Simulation summary

| formula | space group | case | functional | result | experiment |
|---|---|---|---|---|---|
| Rb2NiPdF6 | P4/mmm | - | r²SCAN+U | computed E_g 1.89 eV | - |
| CsLiNb2O6 | P-3 | - | r²SCAN+rVV10 | ΔH_f -2.75 eV/atom | - |
| Ti2Fe2GeAs | Pmc21 | transition: Néel | PBE force theorem, Monte Carlo | force-theorem Neel temperature 478 K | - |
| KNi2VSe4 | Pma2 | - | r2SCAN | net spin moment 0.00 Bohr magnetons per atom | - |
| LiPtCrO4 | Imma | - | PBEsol | crystal density 7.10 g/cm3 | - |
| EuNi5H4 | Cmmm | - | r2SCAN | crystal density 8.01 g/cm3; decomposition energy ΔE_d (compound minus competing phases) 121 meV atom⁻¹; atomization energy per atom 3.64 eV/atom; density of states at the Fermi energy 0.69 per eV per atom | - |
| pyrite-type SiN2 | - | - | r2SCAN | crystal density 4.26 g/cm3; atomization energy per atom 5.37 eV/atom | - |
| Ra2SbI | Fm-3m | - | HSEsol | computed E_g (direct) 1.41 eV; crystal density 7.28 g/cm3; decomposition energy ΔE_d (compound minus competing phases) 52 meV atom⁻¹ | - |
| Ag3Al | Pm-3m | - | r2SCAN | crystal density 8.74 g/cm3; decomposition energy ΔE_d (compound minus competing phases) 42 meV atom⁻¹; atomization energy per atom 3.07 eV/atom; density of states at the Fermi energy 0.28 per eV per atom | Ag3Al (Mn type (cP20), P4332): density 8.7 g/cm³ |
| LaZrSb | I4/mmm | - | r2SCAN | net spin moment 0.00 Bohr magnetons per atom | - |
| MgVBrCl3 | P2/m | - | r²SCAN+U | largest atom-resolved magnetic moment 2.40 Bohr magnetons; μ_0M 0.00 T; energy of the lowest non-ferromagnetic order relative to the ferromagnetic state -113 meV per magnetic atom | - |
| AlSCl | Pmn21 | - | r²SCAN+rVV10 | crystal density 2.23 g/cm3; decomposition energy ΔE_d (compound minus competing phases) 22 meV atom⁻¹; atomization energy per atom 4.21 eV/atom | AlSCl (orthorhombic): density 1.87 g/cm³ |
| Li2GeC3I4 | P-3m1 | - | r²SCAN+rVV10 | crystal density 4.12 g/cm3; atomization energy per atom 4.23 eV/atom; density of states at the Fermi energy 0.003 per eV per atom | - |
| Na2Cr3As3 | Pm | - | r2SCAN | largest atom-resolved magnetic moment 2.92 Bohr magnetons; μ_0M 0.00 T; modulus of the electron spin polarization P(E_F) 5 % | - |
| Ac2CoMoO6 | P-1 | - | r²SCAN+U | ΔH_f -2.81 eV/atom | - |
| FeRuAl2 | Fm-3m | - | LDA | cell volume per atom 12.1 Å^3/atom | - |